LDA run on CdAl4Sb4Se in R3m, No. 160 (remark: doubtful: it includes the strain energy of another functional's geometry) finished: formation energy = -0.24 eV atom⁻¹
PET-OMAD-S (machine-learned potential) run on MgCdZnPbS4 in I-4, No. 82 finished: formation energy = -0.77 eV atom⁻¹
LDA run on Rb2PbTe2 in Ibam, No. 72 (remark: doubtful: it includes the strain energy of another functional's geometry) finished: formation energy = -0.70 eV atom⁻¹
PBEsol run on Pt2NiPdGe2 in P-4m2 finished: formation energy = -0.40 eV atom⁻¹
r2SCAN run on Ni2CuSe6 in C2/m, No. 12 (remark: doubtful: it relaxed to a cell whose proportions differ from the given one's by over 8%) finished: formation energy = -0.21 eV atom⁻¹
PBEsol run on NbWCo3 in Cc, No. 9 finished: formation energy = -0.07 eV atom⁻¹
RPA@PBEsol run on NaPbRhH6 in F-43m, No. 216 (remark: doubtful: it includes the strain energy of another functional's geometry) finished: formation energy = -0.06 eV atom⁻¹
MACE-MPA-0 (machine-learned potential) run on ZnTa4In5 in P4/mmm finished: formation energy = 0.24 eV atom⁻¹
r2SCAN-L run on CdY2Cu2 in P4/mbm, No. 127 (remark: doubtful: it includes the strain energy of another functional's geometry) finished: formation energy = -0.31 eV atom⁻¹
PET-OMat-S (machine-learned potential) run on Pt4Se in P-421c finished: formation energy = 0.14 eV atom⁻¹
PBEsol run on HgGe2SnSe4 in Cmmm, No. 65 finished: formation energy = -0.24 eV atom⁻¹
r2SCAN run on MoRh4 in I4/mmm, No. 139 finished: formation energy = -0.08 eV atom⁻¹
PET-OMat-S (machine-learned potential) run on Co3Ni4 in I4/mmm, No. 139 finished: formation energy = -0.01 eV atom⁻¹
r2SCAN run on Ti2TaW6 in C2/m, No. 12 finished: formation energy = -0.06 eV atom⁻¹
PET-OMat-S (machine-learned potential) run on Mg4BC in P-3m1, No. 164, P-3m1 order with 0% unlike pairs finished: formation energy = 0.28 eV atom⁻¹
PBEsol run on Ir2PtPd in P4/mmm, No. 123 finished: formation energy = 0.14 eV atom⁻¹